DFT results

When ordered CdS0.125Se0.875 [P3m1, No. 156] is calculated with DFT-PBEsol, the formation energy is -0.6 eV/atom.
We ran SCAN+rVV10 on ScInSSe [R3m, No. 160] and found that its formation energy is -1.4 eV/atom.
When VMo3S2Se6 [P3m1, No. 156] is calculated with r²SCAN+D3(BJ), the formation energy is -0.8 eV/atom.
We ran DFT-PBEsol on Mg4MnSe2Te3 [Imm2, No. 44] (remark: not the ground state) and found that its formation energy is -0.8 eV/atom.
When dicobalt boride (Co2B) [I4/mcm, No. 140] is calculated with RPA@PBEsol (remark: doubtful: it includes the strain energy of another functional's geometry), the formation energy is -0.2 eV/atom.
We ran PET-MAD-S 1.6 (machine-learned potential) on Sr3CaPt6Zn2 [R3m, No. 160] and found that its formation energy is -0.9 eV/atom.
We ran DFT-r2SCAN on ordered Ge0.25Si0.75 [C2/m, No. 12] and found that its formation energy is 0.0 eV/atom.
When YAlO2S [P4mm, No. 99] is calculated with BLYP, the formation energy is -3.0 eV/atom.
We ran DFT-PBEsol on Rb3LuBrCl5 [P1, No. 1] and found that its formation energy is -2.1 eV/atom.
When ZnNi2Sb [Fm-3m] is calculated with DFT-HSE06, the formation energy is -0.2 eV/atom.
We ran PET-OMAD-S (machine-learned potential) on BeCdSSe [Pmm2, No. 25] and found that its formation energy is -0.7 eV/atom.
When La2ScInN4 [P4/mmm] is calculated with vdW-DF3-opt1, the formation energy is -1.1 eV/atom.
When CoAsS [Pmn21] is calculated with TM, the formation energy is -0.5 eV/atom.
We ran AM05 on ZnAsP [I2_12_12_1, No. 24] and found that its formation energy is -0.1 eV/atom.
We ran DFT-r2SCAN on InGa3N3As [P3m1, No. 156] and found that its formation energy is -0.2 eV/atom.
When LiTiPtAl [F-43m, No. 216] is calculated with DFT-PBEsol, the formation energy is -0.9 eV/atom.